When the point defect Cr_Ga in wurtzite gallium nitride [P6₃mc, hexagonal] (charge state 0, 3 unpaired spins, isotropic average) is calculated with r²SCAN + T-matrix and Boltzmann transport (remark: this method missed its lab check; leaves out scattering by the defect's spin or reorientation), the defect concentration giving Δκ_L/κ_L,0 = −10% at room temperature is 7.8e+18 per cm³ and the defect concentration giving Δκ_L/κ_L,0 = −50% at room temperature is 1.2e+20 per cm³. We ran PBEsol (partly with r²SCAN force constants) + T-matrix and Boltzmann transport on the point defect Mn_In in ZnInGaO₄ (indium gallium zinc oxide) [R3m, rhombohedral] (ordered structure, charge state +1, 3 unpaired electrons, phonon-carrier scattering neglected, directionally averaged) (remark: the same calculation in r2SCAN missed its lab check on dopants that give free carriers; the defect's scattering is probably a little low; leaves out scattering by the defect's spin or reorientation; the change in the bonds probably reaches beyond the atoms calculated; the real, disordered material conducts heat much less well) and found that its defect concentration giving Δκ_L/κ_L,0 = −10% at room temperature is 9.3e+19 per cm³. When the point defect Si_Zr in m-zirconium dioxide (charge q = 0, with off-site relaxation of Si, avg. over directions) is calculated with PBEsol (partly with r²SCAN force constants) + T-matrix and Boltzmann transport (remark: the same calculation in r2SCAN missed its lab check; the host's anharmonic force constants fit less well than usual), the defect concentration giving Δκ_L/κ_L,0 = −10% at room temperature is 3.5e+19 per cm³ and the defect concentration giving Δκ_L/κ_L,0 = −50% at room temperature is 5.4e+20 per cm³. When the point defect Pᵢ in cubic aluminum arsenide (defect charge -1, carrier-phonon scattering not included) is calculated with r²SCAN + T-matrix and Boltzmann transport (remark: this method missed its lab check on dopants that give free carriers; the defect's scattering is probably a little low), the defect concentration giving Δκ_L/κ_L,0 = −10% at room temperature is 2.5e+18 per cm³ and the defect concentration giving Δκ_L/κ_L,0 = −50% at room temperature is 3.3e+19 per cm³. We ran r²SCAN + T-matrix and Boltzmann transport on Nb on Ge's site in diamond-cubic Ge [Fd-3m] (charge +1, Nb relaxed off the site, like an interstitial beside a vacancy, no free-carrier scattering) (remark: this method missed its lab check on dopants that give free carriers; rough, as its electronic state depends on the k-points) and found that its defect concentration giving Δκ_L/κ_L,0 = −10% at room temperature is 5.7e+18 per cm³ and its defect concentration giving Δκ_L/κ_L,0 = −50% at room temperature is 9e+19 per cm³. We ran HSE06 (partly with r²SCAN force constants) + T-matrix and Boltzmann transport on the point defect Bᵢ in cubic aluminum phosphide (defect charge +1, carrier-phonon scattering not included) (remark: the same calculation in r2SCAN missed its lab check on dopants that give free carriers; the defect's scattering is probably a little low; from a small supercell, whose images affect the defect strongly) and found that its defect concentration giving Δκ_L/κ_L,0 = −10% at room temperature is 4.3e+18 per cm³ and its defect concentration giving Δκ_L/κ_L,0 = −50% at room temperature is 7.5e+19 per cm³. When the point defect K_Si in diamond cubic silicon [Fd3̄m, cubic] (neutral, off-center K, 1 unpaired electron) is calculated with PBEsol (partly with r²SCAN force constants) + T-matrix and Boltzmann transport (remark: the same calculation in r2SCAN missed its lab check; leaves out scattering by the defect's spin or reorientation; from a small supercell, whose images affect the defect strongly; rough, as an atom is too loosely held to be harmonic; rough, as it relaxed to another structure than r2SCAN's; that move may be an artifact of one k-point; sensitive to a small gap between the defect's levels), the defect concentration giving Δκ_L/κ_L,0 = −10% at room temperature is 1e+18 per cm³ and the defect concentration giving Δκ_L/κ_L,0 = −50% at room temperature is 2.6e+19 per cm³. When As on Zn's site in zinc-blende ZnSe [F-43m] (charge +1, no free-carrier scattering) is calculated with HSE06 (partly with r²SCAN force constants) + T-matrix and Boltzmann transport (remark: the same calculation in r2SCAN missed its lab check on dopants that give free carriers; the defect's scattering is probably a little low; from a small supercell, whose images affect the defect strongly), the defect concentration giving Δκ_L/κ_L,0 = −10% at room temperature is 8.3e+18 per cm³ and the defect concentration giving Δκ_L/κ_L,0 = −50% at room temperature is 1.5e+20 per cm³.